DFT results

Task: estimate the Boltzmann equation in the hybrid HSE06, with Ga's mass set to 100 result for ZnGaON [R3m] (temperature: 300, grain: 20, mass of: Ga, mass: 100.0).
Answer: average lattice thermal conductivity at 300 K for a grain size of 20 nm (BTE, HSE06, atomic mass of one element changed) 11.17 W/m·K

Task: estimate the Boltzmann equation in the hybrid HSE06, with Sc's mass set to 79 result for hexagonal ScHSe [P-6m2, No. 187] (temperature: 300, grain: 20, mass of: Sc, mass: 79.0).
Answer: average lattice thermal conductivity at 300 K for a grain size of 20 nm (BTE, HSE06, atomic mass of one element changed) 8.39 W/m·K